With r²SCAN, we obtain for BaCuP (space group Pnma) a high-frequency dielectric constant ε∞ (r2SCAN) of 7.99.

With r2SCAN+rVV10, we obtain for Lu14ZrTe18 (space group P-1) a density ρ of 8.48 g cm⁻³, a formation energy ΔEcp relative to the most competing phases of 26 meV per atom, a cohesive energy of 4.91 eV per atom and a total DOS at the Fermi energy of 0.38 per eV per atom.

With r2SCAN+rVV10, we obtain for In8Bi (space group I4/mmm) a heat of formation of 0.02 eV per atom.

Calculations on Al7CrO12 (space group R-3) with r²SCAN yield a G of 157 GPa and a Young's modulus of 391 GPa.